Calculated properties

r2SCAN predicts that rhombohedral Ba1 Cu1 Ga1 Zn1 (space group R3m) has a width of hyperbolic range of 0.00 eV and a mean interband ε2 from 800 to 2500 nm of 28. r2SCAN gives orthorhombic Pt5 Y1 (space group Cmmm) a width of hyperbolic range of 0.00 eV and a mean interband ε2 from 800 to 2500 nm of 47. r2SCAN gives Pd4CuAs2 (space group P4/mmm) a width of hyperbolic range of 0.00 eV and a mean interband ε2 from 800 to 2500 nm of 30. r2SCAN gives tetragonal Ga4 Pt3 Y2 Zn1 (space group P$\bar{4}$m2) a width of hyperbolic range of 0.00 eV and a mean interband ε2 from 800 to 2500 nm of 37. r2SCAN gives hexagonal Na1 Zn5 (space group P6/mmm) a width of hyperbolic range of 0.00 eV and a mean interband ε2 from 800 to 2500 nm of 50. r2SCAN predicts that orthorhombic Bi1 Mg4 Ni1 (space group Immm) has a width of hyperbolic range of 0.00 eV and a mean interband ε2 from 800 to 2500 nm of 34. r2SCAN gives CaMg5Ga2 (space group Immm) a width of hyperbolic range of 0.00 eV and a mean interband ε2 from 800 to 2500 nm of 28. r²SCAN+rVV10 gives rhombohedral Ca2 Cu1 Si1 (space group R3m) a width of hyperbolic range of 0.00 eV and a mean interband ε2 from 800 to 2500 nm of 26. r²SCAN+rVV10 gives triclinic Bi1 Cd1 Sb1 (space group P1) a width of hyperbolic range of 0.00 eV and a mean interband ε2 from 800 to 2500 nm of 71. r2SCAN predicts that orthorhombic Cu3 La2 Pd1 (space group Fmmm) has a width of hyperbolic range of 0.00 eV and a mean interband ε2 from 800 to 2500 nm of 37. r2SCAN predicts that orthorhombic Ca4 Ga3 Ni1 (space group Pmm2) has a width of hyperbolic range of 0.00 eV and a mean interband ε2 from 800 to 2500 nm of 29. r2SCAN predicts that Ag4Al3 (space group C2/m) has a width of hyperbolic range of 0.00 eV and a mean interband ε2 from 800 to 2500 nm of 56. r2SCAN predicts that monoclinic Ca2 Mg3 Zn4 (space group C2/m) has a width of hyperbolic range of 0.00 eV and a mean interband ε2 from 800 to 2500 nm of 51. r2SCAN gives orthorhombic Au5 Ca1 Ge2 (space group Immm) a width of hyperbolic range of 0.00 eV and a mean interband ε2 from 800 to 2500 nm of 33. r2SCAN predicts that monoclinic Pd2 Rh1 Sb4 (space group C2/m) has a width of hyperbolic range of 0.00 eV and a mean interband ε2 from 800 to 2500 nm of 42. r2SCAN gives tetragonal Cu6 Hf1 Si2 (space group P4/mmm) a width of hyperbolic range of 0.00 eV and a mean interband ε2 from 800 to 2500 nm of 41.